DFT results

Calculations on IrSbS4 in No. 12 with r2SCAN with spin–orbit coupling (remark: The undoped crystal's own electrons and holes change the coefficient by 10 μV/K or more up to 10¹⁸ per cm³ at 900 K, and the second set's often at heavier doping and lower temperature too. Those values hang on the gap, and on giving electrons and holes the same relaxation time. r2SCAN usually makes a gap too narrow. HSE06 gives these bands a gap of 1.78 eV) yield a 600 K intrinsic carrier concentration of 2.6e+15 cm^-3 and a 900 K intrinsic carrier concentration of 3e+17 cm^-3.

With HSE06 with spin–orbit coupling, we obtain for Cu4In3AlSe8 in P1 a 600 K intrinsic carrier concentration of 9e+14 cm^-3 and a 900 K intrinsic carrier concentration of 5.1e+16 cm^-3.

With r2SCAN with spin–orbit coupling, we obtain for Ag2HgSiTe4 in No. 121 (remark: The undoped crystal's own electrons and holes change the coefficient by 10 μV/K or more up to 10¹⁸ per cm³ at 300 K, up to 10¹⁹ at 600 K and up to 10²⁰ at 900 K, and the second set's often at heavier doping and lower temperature too. Those values, of which some even have their sign reversed, hang on the gap, and on giving electrons and holes the same relaxation time. r2SCAN usually makes a gap too narrow. HSE06 gives these bands a gap of 0.48 eV) a 300 K intrinsic carrier concentration of 2.2e+17 cm^-3, a 600 K intrinsic carrier concentration of 2.8e+18 cm^-3 and a 900 K intrinsic carrier concentration of 1.2e+19 cm^-3.

With r2SCAN with spin–orbit coupling, we obtain for SiAsTe3 in R-3 (remark: The undoped crystal's own electrons and holes change the coefficient by 10 μV/K or more up to 10¹⁸ per cm³ at 600 K and up to 10¹⁹ at 900 K, and the second set's often at heavier doping and lower temperature too. Those values hang on the gap, and on giving electrons and holes the same relaxation time. r2SCAN usually makes a gap too narrow. HSE06 gives these bands a gap of 0.89 eV) a 600 K intrinsic carrier concentration of 7.1e+16 cm^-3 and a 900 K intrinsic carrier concentration of 1.6e+18 cm^-3.

Calculations on type-II clathrate Ge in No. 227 with r2SCAN with spin–orbit coupling (remark: The undoped crystal's own electrons and holes change the coefficient by 10 μV/K or more up to 10¹⁸ per cm³ at 900 K, and the second set's often at heavier doping and lower temperature too. Those values hang on the gap, and on giving electrons and holes the same relaxation time. r2SCAN usually makes a gap too narrow. In the DFT code and without spin-orbit coupling, HSE06 gives these bands a gap of 1.43 eV) yield a 600 K intrinsic carrier concentration of 2.9e+15 cm^-3 and a 900 K intrinsic carrier concentration of 1.9e+17 cm^-3.

With r2SCAN with spin–orbit coupling, we obtain for Cs2ZrSe3 in No. 63 a 900 K intrinsic carrier concentration of 6.9e+15 cm^-3.

Calculations on Hg4Te3Se in Pmn21 with r2SCAN with spin–orbit coupling (remark: The undoped crystal's own electrons and holes change the coefficient by 10 μV/K or more up to 10¹⁹ per cm³ at 300 K, up to 10²⁰ at 600 K and up to 10²⁰ at 900 K, and the second set's often at heavier doping and lower temperature too. Those values, of which some even have their sign reversed, hang on the gap, and on giving electrons and holes the same relaxation time. r2SCAN usually makes a gap too narrow. HSE06 gives these bands no gap) yield a 300 K intrinsic carrier concentration of 2.2e+18 cm^-3, a 600 K intrinsic carrier concentration of 7.4e+18 cm^-3 and a 900 K intrinsic carrier concentration of 1.5e+19 cm^-3.

Calculations on half-Heusler LuNiBi in F-43m with HSE06 with spin–orbit coupling yield a 300 K intrinsic carrier concentration of 4.4e+18 cm^-3, a 600 K intrinsic carrier concentration of 2.4e+19 cm^-3 and a 900 K intrinsic carrier concentration of 5.5e+19 cm^-3.

Calculations on BaSb in No. 189 with HSE06 with spin–orbit coupling yield a 300 K intrinsic carrier concentration of 5.9e+14 cm^-3, a 600 K intrinsic carrier concentration of 2.6e+17 cm^-3 and a 900 K intrinsic carrier concentration of 3e+18 cm^-3.

With r2SCAN with spin–orbit coupling, we obtain for ZnTa2N4 in No. 227 (remark: The undoped crystal's own electrons and holes change the coefficient by 10 μV/K or more up to 10¹⁸ per cm³ at 600 K and up to 10¹⁹ at 900 K, and the second set's often at heavier doping and lower temperature too. Those values, of which some even have their sign reversed, hang on the gap, and on giving electrons and holes the same relaxation time. r2SCAN usually makes a gap too narrow. HSE06 gives these bands a gap of 1.10 eV) a 300 K intrinsic carrier concentration of 2.4e+14 cm^-3, a 600 K intrinsic carrier concentration of 1.8e+17 cm^-3 and a 900 K intrinsic carrier concentration of 2.5e+18 cm^-3.

Calculations on BaYCuSeS2 in No. 63 with r2SCAN with spin–orbit coupling yield a 900 K intrinsic carrier concentration of 2.8e+16 cm^-3.

With r2SCAN with spin–orbit coupling, we obtain for Y2Ti2O5S2 in No. 139 (remark: The undoped crystal's own electrons and holes change the coefficient by 10 μV/K or more up to 10¹⁸ per cm³ at 900 K, and the second set's often at heavier doping and lower temperature too. Those values hang on the gap, and on giving electrons and holes the same relaxation time. r2SCAN usually makes a gap too narrow. HSE06 gives these bands a gap of 1.91 eV) a 600 K intrinsic carrier concentration of 4.2e+15 cm^-3 and a 900 K intrinsic carrier concentration of 2.8e+17 cm^-3.

With r2SCAN with spin–orbit coupling, we obtain for Sr2RhTaO6 in No. 87 (remark: The undoped crystal's own electrons and holes change the coefficient by 10 μV/K or more up to 10¹⁸ per cm³ at 900 K, and the second set's often at heavier doping and lower temperature too. Those values hang on the gap, and on giving electrons and holes the same relaxation time. r2SCAN usually makes a gap too narrow. HSE06 gives these bands a gap of 2.99 eV) a 900 K intrinsic carrier concentration of 4.3e+16 cm^-3.

Calculations on PtSnTe in No. 29 with r2SCAN with spin–orbit coupling (remark: The undoped crystal's own electrons and holes change the coefficient by 10 μV/K or more up to 10¹⁹ per cm³ at 300 K, up to 10²⁰ at 600 K and up to 10²⁰ at 900 K, and the second set's often at heavier doping and lower temperature too. Those values hang on the gap, and on giving electrons and holes the same relaxation time. r2SCAN usually makes a gap too narrow. HSE06 gives these bands a gap of 0.17 eV) yield a 300 K intrinsic carrier concentration of 4.7e+18 cm^-3, a 600 K intrinsic carrier concentration of 2.7e+19 cm^-3 and a 900 K intrinsic carrier concentration of 7.1e+19 cm^-3.

Calculations on BaSrZnAs2 in No. 36 with r2SCAN with spin–orbit coupling (remark: The undoped crystal's own electrons and holes change the coefficient by 10 μV/K or more up to 10¹⁸ per cm³ at 900 K, and the second set's often at heavier doping and lower temperature too. Those values hang on the gap, and on giving electrons and holes the same relaxation time. r2SCAN usually makes a gap too narrow. HSE06 gives these bands a gap of 1.08 eV) yield a 600 K intrinsic carrier concentration of 1e+16 cm^-3 and a 900 K intrinsic carrier concentration of 3.3e+17 cm^-3.

With HSE06 with spin–orbit coupling, we obtain for Ag2Ga2Se3S in No. 5 a 900 K intrinsic carrier concentration of 1.2e+15 cm^-3.

Calculations on AgRhS2 in No. 11 with HSE06 with spin–orbit coupling yield a 900 K intrinsic carrier concentration of 1.5e+16 cm^-3.

Calculations on Ba4Te2SeS in No. 10 with r2SCAN with spin–orbit coupling yield a 900 K intrinsic carrier concentration of 1.7e+15 cm^-3.

Calculations on RbCu3S2 in No. 12 with r2SCAN with spin–orbit coupling (remark: The undoped crystal's own electrons and holes change the coefficient by 10 μV/K or more up to 10¹⁹ per cm³ at 900 K, and the second set's often at heavier doping and lower temperature too. Those values hang on the gap, and on giving electrons and holes the same relaxation time. r2SCAN usually makes a gap too narrow. HSE06 gives these bands a gap of 1.54 eV) yield a 600 K intrinsic carrier concentration of 3.2e+16 cm^-3 and a 900 K intrinsic carrier concentration of 7.7e+17 cm^-3.

Calculations on SmRh3C in No. 221 with r2SCAN with spin–orbit coupling (remark: The undoped crystal's own electrons and holes change the coefficient by 10 μV/K or more up to 10²⁰ per cm³ at 300 K, up to 10²¹ at 600 K and up to 10²¹ at 900 K, and the second set's often at heavier doping and lower temperature too. Those values, of which some even have their sign reversed, hang on the overlap, and on giving electrons and holes the same relaxation time. r2SCAN can close a real gap. In the DFT code and without spin-orbit coupling, HSE06 gives these bands no gap) yield a 300 K intrinsic carrier concentration of 1.1e+21 cm^-3, a 600 K intrinsic carrier concentration of 1.1e+21 cm^-3 and a 900 K intrinsic carrier concentration of 1.2e+21 cm^-3.

With HSE06 with spin–orbit coupling, we obtain for BaCaMgAs2 in Cmc21 a 600 K intrinsic carrier concentration of 2.7e+14 cm^-3 and a 900 K intrinsic carrier concentration of 2.7e+16 cm^-3.

Calculations on ordered Mg2Sn0.5Ge0.5 in No. 166 with HSE06 with spin–orbit coupling yield a 300 K intrinsic carrier concentration of 5.9e+17 cm^-3, a 600 K intrinsic carrier concentration of 7.3e+18 cm^-3 and a 900 K intrinsic carrier concentration of 2.5e+19 cm^-3.

With r2SCAN with spin–orbit coupling, we obtain for La4PdO7 in C2/m (remark: The undoped crystal's own electrons and holes change the coefficient by 10 μV/K or more up to 10¹⁸ per cm³ at 600 K and up to 10²⁰ at 900 K, and the second set's often at heavier doping and lower temperature too. Those values, of which some even have their sign reversed, hang on the gap, and on giving electrons and holes the same relaxation time. r2SCAN usually makes a gap too narrow. HSE06 gives these bands a gap of 2.17 eV) a 600 K intrinsic carrier concentration of 3.4e+17 cm^-3 and a 900 K intrinsic carrier concentration of 5.7e+18 cm^-3.

Calculations on GaSe2 in No. 1 with r2SCAN with spin–orbit coupling (remark: The undoped crystal's own electrons and holes change the coefficient by 10 μV/K or more up to 10¹⁸ per cm³ at 900 K, and the second set's often at heavier doping and lower temperature too. Those values hang on the gap, and on giving electrons and holes the same relaxation time. r2SCAN usually makes a gap too narrow. HSE06 gives these bands a gap of 1.57 eV) yield a 600 K intrinsic carrier concentration of 4.9e+15 cm^-3 and a 900 K intrinsic carrier concentration of 3e+17 cm^-3.